| crystal | space group | case | functional | calculated smallest direct gap [eV] |
|---|---|---|---|---|
| cubic perovskite caesium calcium chloride | - | +1.5% biaxial strain in the (110) plane | DFT-PBEsol | 5.258 |
| Sc2GeSiO7 | Cm | - | HSE03 | 6.404 |